* the second transition state in the aqueous cleavage of the Ge-H bond of Ge(SiH3)3-H (a cluster model of SiGe) by OH⁻ with N(CH3)4⁺, 3 further explicit waters, etchant at 1 mol/L, its parts already together, direct path with no adduct; at this point: H transfer: B3LYP-D4/C-PCM Ge–H_LG distance (LG: leaving group) 3.350 Å, unsigned wavenumber of the imaginary mode 786 cm-1
* gas-phase oxidative addition of GeH4 to RhCl(PF3) to form RhH(GeH3)Cl(PF3): ωB97X-D3(BJ) product Ge-H distance for the bond that was broken 2.65 Å, MBO(Ge···H) for the cleaved bond in the product 0.04, length of the new rhodium–germanium bond in the reaction product 2.37 Å, Mayer bond order (MBO) of the newly formed Rh–Ge bond in the product 0.93, length of the new rhodium–hydrogen bond in the reaction product 1.50 Å, Mayer bond order (MBO) of the newly formed Rh–H bond in the product 0.92